DFT results

HISS run on P_Si + H near the Si4O5N2/Si(001) interface, 3.5 Å deep in Si, measured from interface 1 (remark: one site in one model; shallow levels aren't counted; its depth differs with its charge) finished: stable charge with the Fermi level at the VBM of Si = 2 e, stable charge with the Fermi level at the CBM of Si = 0.00 e
DFT (r2SCAN) run on interstitial hydrogen near the interface between SiO2 and Si(001), amorphous SiO2 layer, 0.4 Å away from interface 1, bonded to 1 oxygen when the charge is +1 and to 1 silicon when it is -1 (remark: one site in one model; shallow levels aren't counted; its rebonding leaves an atom further out short of a bond) finished: stable charge with the Fermi level at the VBM of Si = 1 e, stable charge with the Fermi level at the CBM of Si = -1 e
TASK run on near-interface V_Si in the HfO2/SiO2/Si(001) gate stack, 3.0 Å inside the Si from Si/SiO2 interface 1 (top (001) face of Si), site with 4 bonds to Si (remark: one site in one model; shallow levels aren't counted; a nearby site is lower; a lower state of another sort isn't counted) finished: stable charge with the Fermi level at the VBM of Si = 0.00 e, stable charge with the Fermi level at the CBM of Si = -2 e